Compound  Space group  Theory  Mean Bader basin volume (Cs) [Å³]  Mean Bader basin volume (K) [Å³]  Mean Bader basin volume (Cu) [Å³]  Mean Bader basin volume (O) [Å³]
Cs2K4Cu2O5  No. 5  r2SCAN+U  34.9  19.7  15.2  17.9